Simulation summary

H2NiSeO5 in C2/c by DFT-PBE -> average distance from the Ni site to its 6 nearest neighbors 2.083 Å
CsNiAs2Te7 in C2 by DFT-PBE -> average distance from the Ni site to its 6 nearest neighbors 2.625 Å
La2NiAlO6 in C2/m by DFT-PBE -> average distance from the Ni site to its 6 nearest neighbors 1.987 Å
NiPS3 in C2/m by rev-vdW-DF2 -> average distance from the Ni site to its 6 nearest neighbors 2.418 Å
ZrTi2NiSi4 in Pm by DFT-PBEsol -> average distance from the Ni site to its 6 nearest neighbors 2.478 Å
NiCl2 in C2/m by rev-vdW-DF2 (remark: not the ground state) -> average distance from the Ni site to its 6 nearest neighbors 2.387 Å